Computed values

1. CoC [P63/mmc]: the RPA on formation and cohesion (on r²SCAN's orbitals) atomisation energy per atom within the random phase approximation (RPA) 4.97 eV per atom
2. Au1 Mo1 N1 [P4mm]: DFT-r2SCAN V/N 13.6 Å³/atom